First-principles data

Task: estimate the HSE12s result for Ti$_4$TaV$_3$Mn$_2$ (space group Amm2).
Answer: mean density of states in a window of roughly ±0.4 eV centred on E$_F$ 0.741 states/eV per atom